At the GGA-PBEsol level, the (110) face of Ag<sub>2</sub>Sn<sub>3</sub>Se<sub>8</sub> (space group C2/m, No. 12) (film 13.0 angstroms in thickness) shows a conduction band minimum below the vacuum level of 4.65 eV.

According to r²SCAN, gold-site copper (6-fold site) in Ni<sub>3</sub>Au<sub>3</sub>Te<sub>8</sub> (space group R-3m, No. 166) (substitution level 1/6) has a length of lattice vector a of 7.845 Å, a lattice parameter c of 19.50 Å, an average distance from the dopant site to its 6 nearest neighbors of 2.672 Å and a relative change in volume per atom of -1.289 %.

According to OFR2, a hafnium-for-zirconium substitution (Hf_Zr) in AgNTi2Zr (space group P4/mmm) (Hf doping level: 12.5%) has a DOS within ~0.4 eV of E<sub>F</sub> of 0.776 states/eV per atom.

According to r²SCAN, zinc-site silver (site 3 of 4) in BeZn<sub>4</sub>S<sub>3</sub>Te<sub>2</sub> (space group R3m, No. 160) (x_Ag = 6.25%) has a length of lattice vector a of 3.934 Å, a lattice parameter c of 49.28 Å, an average distance from the dopant site to its 4 nearest neighbors of 2.622 Å and a relative change in volume per atom of -0.028 %.

At the GGA-PBEsol level, tin-site antimony in La<sub>3</sub>RhAl<sub>3</sub>Sn<sub>2</sub> (space group P31m, No. 157) (substitution level 1/6) shows a DOS within ~0.4 eV of E<sub>F</sub> of 0.487 states/eV per atom.

At the GGA-PBEsol level, Mg<sub>2</sub>HfTi<sub>3</sub>O<sub>10</sub> (space group Cm, No. 8) shows a ΔH<sub>f</sub> of -3.12 eV per atom.

According to HSE, scandium-site zirconium in Fr<sub>2</sub>RbScF<sub>6</sub> (space group Fm-3m, No. 225) (substitution level 1/4) has a calculated largest energy gap near the Fermi level of 7.851 eV, a calculated highest occupied to lowest unoccupied eigenvalue gap of 0.403 eV, a net magnetic moment of the simulation cell (spin only) of 1 μ_B and a maximum spin magnetic moment on a single atom of 0.754 μ_B.

At the r2SCAN+SOC level, a neutral La vacancy in LaRuPd2Al4 (space group R-3m) (32-atom cell, from the pure elements) (remark: doubtful: it includes the strain energy of another functional's geometry) shows a defect formation enthalpy ΔH<sub>f</sub> of 3.60 eV.